r2SCAN + T-matrix and Boltzmann transport run on 3C-SiC in F-43m, cubic, interstitial N atom (N_i), charge +1, 2 unpaired electrons, no free-carrier scattering, 1e20 defects/cm³ (remark: this method missed its lab check on dopants that give free carriers; the defect's scattering is probably a little low; leaves out scattering by the defect's spin or reorientation; may not be converged in the phonon mesh) finished: lattice thermal conductivity suppression (1 − κL/κL,0) at room temperature = 46 %, excess thermal resistivity at room temperature = 1.7 m K/kW
r2SCAN + T-matrix and Boltzmann transport run on wurtzite GaN in P63mc, interstitial Zn, neutral, 1e20 defects/cm³, averaged over directions (remark: this method missed its lab check) finished: lattice thermal conductivity suppression (1 − κL/κL,0) at room temperature = 58 %, excess thermal resistivity at room temperature = 5.9 m K/kW
HSE06 (partly with r2SCAN force constants) + T-matrix and Boltzmann transport run on β-Si3N4, substitutional P on the N site (P_N), 6h N site, charge -2, P relaxed off the site, no free-carrier scattering, 1e20 defects/cm³, averaged over directions (remark: the same calculation in r2SCAN missed its lab check on dopants that give free carriers; the defect's scattering is probably a little low; this method makes the pure crystal's conductivity far too high; a defect's relative effect may be much too large) finished: lattice thermal conductivity suppression (1 − κL/κL,0) at room temperature = 61 %
HSE06 (partly with r2SCAN force constants) + T-matrix and Boltzmann transport run on bixbyite In2O3, substitutional Ir on the In site (Ir_In), S6-symmetric In site, charge +1, 1 unpaired electron, no free-carrier scattering, 1e20 defects/cm³ (remark: the same calculation in r2SCAN missed its lab check on dopants that give free carriers; the defect's scattering is probably a little low; leaves out scattering by the defect's spin or reorientation) finished: lattice thermal conductivity suppression (1 − κL/κL,0) at room temperature = 4.9 %, excess thermal resistivity at room temperature = 4.1 m K/kW
PBEsol (partly with r2SCAN force constants) + T-matrix and Boltzmann transport run on ZnO, substitutional Ag on the Zn site (Ag_Zn), charge -1, no free-carrier scattering, 1e20 defects/cm³, averaged over directions (remark: the same calculation in r2SCAN missed its lab check on dopants that give free carriers; the defect's scattering is probably a little low; rough, as an atom is too loosely held to be harmonic) finished: lattice thermal conductivity suppression (1 − κL/κL,0) at room temperature = 46 %, excess thermal resistivity at room temperature = 18 m K/kW
HSE06 (partly with r2SCAN force constants) + T-matrix and Boltzmann transport run on beta-Ga2O3, substitutional Ni on the Ga site (Ni_Ga), octahedral Ga site, charge +1, no free-carrier scattering, 1e20 defects/cm³, averaged over directions (remark: the same calculation in r2SCAN missed its lab check on dopants that give free carriers; the defect's scattering is probably a little low; the change in the bonds probably reaches beyond the atoms calculated; probably a little high, from the phonon mesh) finished: lattice thermal conductivity suppression (1 − κL/κL,0) at room temperature = 5.7 %, excess thermal resistivity at room temperature = 3.7 m K/kW
r2SCAN + T-matrix and Boltzmann transport run on GaAs, substitutional Ni on the Ga site (Ni_Ga), neutral, 3 unpaired electrons, 1e20 defects/cm³ (remark: this method missed its lab check; leaves out scattering by the defect's spin or reorientation) finished: lattice thermal conductivity suppression (1 − κL/κL,0) at room temperature = 15 %, excess thermal resistivity at room temperature = 4.2 m K/kW
PBEsol (partly with r2SCAN force constants) + T-matrix and Boltzmann transport run on MgO, substitutional vanadium on the Mg site, charge +1, 2 unpaired electrons, no free-carrier scattering, 1e20 defects/cm³ (remark: the same calculation in r2SCAN missed its lab check on dopants that give free carriers; the defect's scattering is probably a little low; leaves out scattering by the defect's spin or reorientation; sensitive to a small gap between the defect's levels) finished: lattice thermal conductivity suppression (1 − κL/κL,0) at room temperature = 12 %, excess thermal resistivity at room temperature = 2.6 m K/kW
r2SCAN + T-matrix and Boltzmann transport run on Si, Br substitutional (Br_Si), charge +2, 1 unpaired electron, no free-carrier scattering, 1e20 defects/cm³ (remark: this method missed its lab check on dopants that give free carriers; leaves out scattering by the defect's spin or reorientation; rough, as an atom is too loosely held to be harmonic) finished: lattice thermal conductivity suppression (1 − κL/κL,0) at room temperature = 66 %, excess thermal resistivity at room temperature = 12 m K/kW
HSE06 (partly with r2SCAN force constants) + T-matrix and Boltzmann transport run on zinc-blende GeSi in F-43m, Cr on Ge's site, ordered model, charge -1, 3 unpaired electrons, no free-carrier scattering, 1e20 defects/cm³ (remark: the same calculation in r2SCAN missed its lab check on dopants that give free carriers; leaves out scattering by the defect's spin or reorientation; rough, as its electronic state depends on the k-points; the real, disordered material conducts heat much less well; rough, as an atom is too loosely held to be harmonic) finished: lattice thermal conductivity suppression (1 − κL/κL,0) at room temperature = 82 %, excess thermal resistivity at room temperature = 34 m K/kW
HSE06 (partly with r2SCAN force constants) + T-matrix and Boltzmann transport run on rutile SnO2 in P42/mnm, tetragonal, substitutional Be on the Sn site (Be_Sn), charge -2, Be relaxed off the site, no free-carrier scattering, 1e20 defects/cm³, averaged over directions (remark: the same calculation in r2SCAN missed its lab check on dopants that give free carriers; the defect's scattering is probably a little low) finished: lattice thermal conductivity suppression (1 − κL/κL,0) at room temperature = 40 %, excess thermal resistivity at room temperature = 14 m K/kW
r2SCAN + T-matrix and Boltzmann transport run on AlSb, substitutional Ti on the Al site (Ti_Al), charge -1, 2 unpaired electrons, no free-carrier scattering, 1e20 defects/cm³ (remark: this method missed its lab check on dopants that give free carriers; the defect's scattering is probably a little low; leaves out scattering by the defect's spin or reorientation) finished: lattice thermal conductivity suppression (1 − κL/κL,0) at room temperature = 51 %, excess thermal resistivity at room temperature = 16 m K/kW
HSE06 (partly with r2SCAN force constants) + T-matrix and Boltzmann transport run on zinc-blende BP in F-43m, H on P's site, charge +2, H relaxed off the site, no free-carrier scattering, 1e20 defects/cm³ (remark: the same calculation in r2SCAN missed its lab check on dopants that give free carriers; from a small supercell, whose images affect the defect strongly) finished: lattice thermal conductivity suppression (1 − κL/κL,0) at room temperature = 73 %, excess thermal resistivity at room temperature = 5.1 m K/kW
r2SCAN + T-matrix and Boltzmann transport run on α-BeO, substitutional C on the Be site (C_Be), charge -2, C relaxed off the site, like an interstitial beside a vacancy, no free-carrier scattering, 1e20 defects/cm³, averaged over directions (remark: this method missed its lab check on dopants that give free carriers; the defect's scattering is probably a little low) finished: lattice thermal conductivity suppression (1 − κL/κL,0) at room temperature = 66 %, excess thermal resistivity at room temperature = 5.4 m K/kW
HSE06 (partly with r2SCAN force constants) + T-matrix and Boltzmann transport run on cubic BAs, interstitial Fe atom (Fe_i), charge +1, 3 unpaired electrons, no free-carrier scattering, 1e20 defects/cm³ (remark: the same calculation in r2SCAN missed its lab check on dopants that give free carriers; leaves out scattering by the defect's spin or reorientation; rough, as its electronic state depends on the k-points) finished: lattice thermal conductivity suppression (1 − κL/κL,0) at room temperature = 91 %, excess thermal resistivity at room temperature = 6.6 m K/kW
PBEsol (partly with r2SCAN force constants) + T-matrix and Boltzmann transport run on C in Fd-3m, cubic, interstitial Cu atom (Cu_i), neutral, 1 unpaired electron, 1e20 defects/cm³ (remark: the same calculation in r2SCAN missed its lab check; leaves out scattering by the defect's spin or reorientation; rough, as its electronic state depends on the k-points; the force constants are rough) finished: lattice thermal conductivity suppression (1 − κL/κL,0) at room temperature = 86 %, excess thermal resistivity at room temperature = 2.7 m K/kW
r2SCAN + T-matrix and Boltzmann transport run on zinc-blende ZnSe in F-43m, P on Zn's site, charge +1, no free-carrier scattering, 1e20 defects/cm³ (remark: this method missed its lab check on dopants that give free carriers; the defect's scattering is probably a little low) finished: lattice thermal conductivity suppression (1 − κL/κL,0) at room temperature = 55 %, excess thermal resistivity at room temperature = 66 m K/kW